{"compound": "Hf₂GeSiO₈", "space_group": "I4̄m2, tetragonal", "system": "Va_Hf[0] defect (site 2 of 2), 48-atom cell", "method": "AM05", "net spin moment of the cell [μB]": 4.004, "largest spin moment on one atom [μB]": 0.319}
{"compound": "spinel ZnCr₂Se₄", "system": "Va_Cr[0] defect, 28-atom cell", "method": "PBE", "net spin moment of the cell [μB]": 18.05, "largest spin moment on one atom [μB]": 2.945}